{"compound": "CdI2-type HfS2", "system": "W_Hf defect", "method": "the study of a defect in HSE06 (with r2SCAN+rVV10's lattice and size correction)", "defect's donor level by HSE06, below the conduction-band bottom [eV]": 1.16, "defect's acceptor level by HSE06, above the valence-band top [eV]": 1.11}
{"compound": "Na3TcN3", "space_group": "P21/c", "method": "an optimally tuned hybrid (PBE-based)", "tuned share of exact exchange at short range [%]": 25.9, "spread of the Wannier function that it's tuned on [Å²]": 5.53}
{"compound": "ordered MgSn0.5Ge0.5N2", "space_group": "Pmn21", "system": "Al_i defect", "method": "the study of a defect (r2SCAN, against HSE06's band edges, with one trapped carrier's self-interaction removed)", "defect's formation energy in mid-gap, under the growth that favours it [eV]": 4.36, "interstitial's formation energy in mid-gap, from its element [eV]": 1.45}
{"compound": "(110) CsAgO surface", "space_group": "I4/mmm", "method": "the study of adsorption in HSE06+D4 (starting from r2SCAN's structures)", "adsorption energy of CO by HSE06+D4 [eV]": -1.80}